First-principles data

At the r2SCAN+U level, RbFe(SO4)2 (C2/m) shows a magnetic moment of 0.00 μB per atom.
According to r2SCAN meta-GGA, SrPuO₄ (#12) has a magnetic moment of 0.33 μB per atom.